isolated Ir adatom on Mo(110) with a 0.5 ML (2×1) overlayer of O occupying threefold hollow sites; transition-state theory on rev-vdW-DF2 with r²SCAN+rVV10's prefactor (remark: the same calculation in r2SCAN+rVV10 missed its lab check on barriers; the adatom is metastable, as it's lower once it enters or rearranges the surface); rate per path of hopping in the easiest direction (25 °C): 2.3e-05 s⁻¹; rate per path of hopping in the easiest direction (100 °C): 0.059 s⁻¹; rate per path of hopping in the easiest direction (250 °C): 460 s⁻¹; rate per path of hopping in the easiest direction (400 °C): 66000 s⁻¹
a-InGaZnO4 model prepared by cooling at 3 K/ps, O atom (bonded to 1 In and 2 Ga; 3.11 Å from the defect) at an O vacancy holding one H (charge +1; as H on metal; the missing O was bonded to 3 In; nearest metals In at 1.9 Å, In at 2.2 Å, In at 2.3 Å, Ga at 2.9 Å and Ga at 3.5 Å); HSE06 on r²SCAN geometries (remark: such values missed their lab check; a learned potential made the glass); quadrupole coupling C_Q of ¹⁷O: 5.37 MHz
one Pt atom on free-standing monolayer 1H-MoS2 with a 21.8° tilt boundary of pentagons and heptagons, with Mo-Mo bonds; RPBE on r²SCAN+rVV10 geometries (remark: the same calculation in r2SCAN+rVV10 missed its lab check); binding energy (at its deepest site, against the free atom, positive if bound): 4.03 eV; energy relative to the free atom (at the transition state for passing through): -2.27 eV; energy relative to an adatom on the pristine sheet (at its deepest site): -1.89 eV; energy relative to an adatom on the pristine sheet (at the transition state for passing through): -0.13 eV
Cu2O(100) with 5.6 bridging OH per nm² (a model of copper's native oxide), reaction RuCp2 → C10H9Ru* + H* (by C-H scission, and then H2O leaves to the gas, taking the surface's OH with it; RuCp2 = bis(cyclopentadienyl)ruthenium), 1.43 nm² cell; r²SCAN+rVV10 (remark: not checked against measurements; the gaseous product is hardly bound there); reaction energy (from the separated reactants to the adsorbed products): 0.18 eV
cubic CeO2, interstitial Si; r²SCAN with HSE06 band edges + a polaron self-interaction correction (remark: a lower state may be missing; an unsure finite-size correction; such peaks were too low in GaN); emission peak if radiative (hole capture at charge +3): 2.34 eV
AlN(10-10) surface with every topmost Al capped by one NH2 and every topmost N by one H, C atom (in C4H10AlO; bonded to 3 H and C; one of 2 alike) of the adsorbed product of the step N-H* + AlMe2(OiPr) → N-AlMe(OiPr)* + CH4, θ = 1.08 nm⁻²; HSE06 ΔSCF on r²SCAN+rVV10 geometries (remark: its lab check passed, but had no case like this; the product may have lower forms); core-level C 1s binding energy (from the vacuum level of the adsorbate-free surface, calibrated to one measured line): 289.29 eV
NH2/NH-terminated a-Si3N4 (4.3 NH2 nm⁻², 4.3 NH nm⁻²), surface N atom (bonded to N and 3 Si; 2.5 Å below the adsorbate-free surface's top heavy atom) beside reacted XeF2 (split into Xe (with no bond to the surface) and 2 × F (on Si)), θ = 0.86 nm⁻²; r²SCAN on r²SCAN+rVV10 geometries (remark: one small patch, and a learned potential made the glass; the surface is metastable, as it has a lower form; other products may be lower); Bader charge of N (ground state): -1.56 e; Bader charge of N (with the core hole, counting its charge): -1.27 e
ScPdSi (#62), geometry optimized at the r²SCAN level, axis convention b < a < c; PBEsol + Boltzmann transport with a constant mean free path (remark: not checked against measurements); transverse orbital magnetoresistance Δρ/ρ (averaged over three axes, with field times mean free path at 100 T nm): 1.8 %; transverse orbital magnetoresistance Δρ/ρ (averaged over three axes, with field times mean free path at 1000 T nm): 48 %; longitudinal orbital magnetoresistance Δρ/ρ (averaged over three axes, with field times mean free path at 100 T nm): 0.95 %; longitudinal orbital magnetoresistance Δρ/ρ (averaged over three axes, with field times mean free path at 1000 T nm): 24 %
CH3NH* dissociation to CH3N* + H* on the NiSi(111) surface exposing both Ni and Si; harmonic transition-state theory on r²SCAN+rVV10//rev-vdW-DF2 (remark: the same calculation in rev-vdW-DF2 missed its lab check on barriers); log10 of the forward rate constant in s⁻¹ (200 °C): 5.1; log10 of the forward rate constant in s⁻¹ (300 °C): 6.3; log10 of the forward rate constant in s⁻¹ (400 °C): 7.1; log10 of the backward rate constant in s⁻¹ (300 °C, per site at unit coverages): 3.2
Me-amd adsorbed on Ru/Si-terminated CsCl-type RuSi(110), Me-amd: N,N'-dimethylacetamidinate; RPBE//rev-vdW-DF2 (remark: the same calculation in rev-vdW-DF2 missed its lab check); formation energy (against CH4(g), NH3(g) and H2(g)): 5.22 eV
Si, interstitial O complexed with a substitutional Au impurity, charge +1, atom: Si with 1 O at 1.63 Å, 2 Si at 2.33 Å and 1 Au at 2.42 Å, 1.6 Å from the defect; r²SCAN ΔSCF (remark: such values missed their lab check; one k-point can split like atoms by about 0.3 eV; the frozen core may make Si's shifts 10 to 20% too large; less sure, as charge may have moved towards the hole); core-level Si 2p binding-energy shift (relative to the perfect crystal): 1.00 eV; final-state (screening) part of the Si 2p shift (relative to the perfect crystal): -0.02 eV
CoSi2 (#225), isolated [100] wire in vacuum, 0.85 nm in diameter,, 24 atoms per unit cell, composition Co8Si16; DFT-r2SCAN (remark: magnetic here, unlike the bulk, perhaps spuriously); mean change in bond length on relaxing from the ideal cut: -0.5 %; largest distance between nuclei across the wire: 8.0 Å
NbSi2 (#180); PBEsol on rescaled r²SCAN geometries (remark: not checked against measurements); bulk ballistic conductance per area at 300 K (along [11-20]): 0.360 ×10¹⁵ S/m²
SiMe4 adsorbed on bare Si0.5Ge0.5(100), with buckled dimers (p(2×2)), coverage 0.82 × 10¹⁴ cm⁻², molecular state; r²SCAN+rVV10 (remark: one random arrangement of the alloy); net Bader charge on the adsorbate: -0.01 e; vacuum level shift on adsorption: -0.26 eV
amorphous Ga2O3, O atom (bonded to 3 Ga at 1.87 to 1.91 Å) (the lower in coupling of 2 such), defect-free, melt-quenched sample 4; DFT-r2SCAN (remark: such values missed their lab check; a learned potential made the glass); quadrupole coupling C_Q of ¹⁷O: 5.08 MHz; field-gradient asymmetry η: 0.22
trigonal YOF, P atom occupying an O lattice site, using elemental reference phases for the atomic chemical potentials; r²SCAN with HSE06 band edges (remark: not checked against measurements); formation energy with Fermi level in mid gap: 8.89 eV; most stable charge with Fermi level in mid gap: 1 e
graphene-supported Cu_5 cluster, most stable three-dimensional or standing geometry; r²SCAN+rVV10; shortest Cu-Cu distance within the cluster: 2.29 Å; shortest distance to a surface C atom: 2.10 Å; net Bader charge on the cluster: 0.55 e; net Hirshfeld spin moment on the cluster: 0.2 μB; adhesion energy against the free cluster frozen in this shape (positive if bound): 1.55 eV
random hcp Ru0.917Pt0.083 alloy; DFT-r2SCAN; mean Bader charge of Ru: 0.05 e; mean Bader charge of Pt: -0.54 e
InP, C atom occupying an In lattice site, [defect] = 1×10²⁰ cm⁻³, q = +1, ignoring scattering from mobile carriers; HSE06 (partly with r²SCAN force constants) + T-matrix and Boltzmann transport (remark: the same calculation in r2SCAN missed its lab check on dopants that give free carriers); mean phonon-defect scattering rate from the mass change alone (0.5 THz): 0.035 ns⁻¹; mean phonon-defect scattering rate from the mass change alone (1 THz): 0.59 ns⁻¹; mean phonon-defect scattering rate from the mass change alone (1.5 THz): 3.5 ns⁻¹; mean phonon-defect scattering rate from the mass change alone (2 THz): 14 ns⁻¹; mean phonon-defect scattering rate from the mass change alone (3 THz): 73 ns⁻¹
polar orthorhombic (Pca21) Hf0.5Zr0.5O2 with La on 12.5% of the cation sites, Si on 6.25% of the cation sites and compensating vacancies on 3.12% of the O sites, stress-free, one quasi-random Hf13Zr13La4Si2O62 cell, single domain, axis 1 the long one and 3 along the polarization as counted from fluorite; DFT-PBEsol (remark: not checked against measurements); piezoelectric constant d31: -2.4 pm/V; piezoelectric constant d32: -3.9 pm/V; piezoelectric constant d15: 1.7 pm/V; piezoelectric constant d24: 10.2 pm/V
the gas-phase dissociative electron attachment e⁻ + n-C4F9 → 1-C4F8 + F⁻, parent molecule: nonafluorobutyl radical; B2GP-PLYP-D3(BJ)//ωB97X-D3(BJ) (remark: not checked against measurements); thermochemical threshold energy at 0 K: -0.96 eV
4H-SiC substrate with its polar faces covered by nitrided SiO2, Si atom (bonded to 3 C at 1.90 Å; 0.0 Å from the defect's centre; 0.7 Å into the 4H-SiC from the interface at the Si face (0001) of 4H-SiC) at a Si dangling bond (backed by three C) (charge 0; spin moment 1 μB; 0.7 Å into the 4H-SiC from the interface at the Si face (0001) of 4H-SiC) in a stack; HSE06 ΔSCF (remark: atoms' shifts narrowly missed their lab check; one small model of the interface; the mean of any spin-split line; the frozen core made Si's shifts 12% too large in test molecules); core-level Si 2p binding-energy shift (relative to the mean line inside the 4H-SiC without the defect): -0.12 eV
gaseous C3F6, name: hexafluoropropene; CCSD(T)//ωB97X-D3(BJ) (remark: not checked against measurements); anion vertical detachment energy: 1.75 eV
zinc-blende SiC, In atom occupying a C lattice site; DD-RSH-CAM (remark: a charge may not be stable; a further charge may be stable; this method missed its lab check); highest stable charge: 5 e
amorphous SiBCN with 8 at.% H (Si28B24N54C8H10 model), reaction Si-N + NH3 → Si-NH2 + H-N of one molecule with one Si-N bond, at one 1.71 Å bond picked for a low transition state, with the attacked Si bonded to 2 N and 1 C, and the leaving N to 3 Si at angles of 112° and 114° to the bond, with the molecule beside it, before it reacts; r²SCAN+rVV10 (remark: the glass is a bond-switching model); distance from the attacked Si to the leaving N: 1.75 Å; distance from the attacked Si to the molecule's N: 1.86 Å; distance from the molecule's N to the transferred H: 1.02 Å; distance from the leaving N to the transferred H: 2.77 Å
GaAs (P63mc), I2 stacking fault on (0001); HSE06 on r²SCAN geometries; step in an electron's potential energy across the fault (going towards the cation face): -0.004 eV
an O vacancy near the interface of amorphous HfO2 on amorphous InGaZn4O7, 0.2 Å into the amorphous HfO2 from interface 1, total charge +2, reaction: H in the O vacancy + H on a nearby anion → the vacancy + H2; HISS + transition-state theory with a kT/h prefactor (remark: one path at one site in one model; may include a change elsewhere in the stack; not checked against measurements); log10 of the zero-point-corrected forward rate per second (at 125 °C): 0.0; log10 of the zero-point-corrected forward rate per second (at 400 °C): 5.5; log10 of the zero-point-corrected reverse rate per second (at 125 °C): -4.3; log10 of the zero-point-corrected reverse rate per second (at 400 °C): 2.9
amorphous indium gallium zinc oxide with an atomic ratio of In:Ga:Zn = 2:1:2, Zn atom (bonded to 4 O; 2.27 Å from the defect) at interstitial H (charge -1; as H on metal; nearest metals Zn at 1.5 Å, Zn at 1.9 Å, Zn at 2.3 Å, In at 2.7 Å and Zn at 3.3 Å); LAK on r²SCAN geometries (remark: such values missed their lab check; a learned potential made the glass; usually not the lowest form at this charge; includes a lasting rearrangement of the glass); quadrupole coupling C_Q of ⁶⁷Zn: 25.2 MHz
SiC* -> C* + Si* on Al-terminated Al3Ti(110); RPBE//rev-vdW-DF2; activation barrier from the adsorbed reactant: 1.05 eV
reaction Ta((CH3)3CN)(N(CH3)2)3(g) + 3 AlH3(N(CH3)3)(g) → Al3Ta(s) + (CH3)3CNH2(g) + 3 N(CH3)3(g) + 3 CH3NCH2(g) + 5 H2(g); ωB97M-V with measured sublimation enthalpies and rev-vdW-DF2's formation energy of the solid (remark: this method missed its lab check); reaction enthalpy at 298 K: 2.78 eV
hydroxylated α-Al2O3(0001), with 15.3 bridging OH per nm², O atom (in C10H14IrO4; bonded to C; accepting 2 H bonds from O) of the adsorbed product of the step O-H* + Ir(acac)3 → O-Ir(acac)2* + Hacac, coverage 0.73 per nm²; PBEsol ΔSCF on r²SCAN+rVV10 geometries (remark: not checked against measurements; the product may have lower forms); core-level O 1s binding-energy shift (relative to O bonded to C and Ir in gaseous Ir(acac)3): -2.22 eV
perovskite-type SrTiO3 in which carbon replaces 1 of the titanium atoms in 4 formula units, stress-free, space group P1, pseudocubic axes a ≤ b ≤ c; r²SCAN+rVV10 (remark: not checked against measurements); lattice constant a: 3.908 Å; lattice constant b: 3.928 Å; lattice constant c: 3.937 Å; volume per formula unit: 60.35 Å³; mean bond angle at the anions that join octahedra: 159.8 degrees; largest deviation of a cell angle from 90°: 2.1 degrees